1. potassium metaniobate (Pm), neutral Nb vacancy, supercell of 30 atoms: PBE calculated widest gap near the Fermi level 1.958 eV, calculated gap between filled and empty levels 0.000 eV
2. ordered Ti₀.₅Zr₀.₅N(110) surface (P4/mmm), 6.6 Å thick: r2SCAN calculated band gap 0.00 eV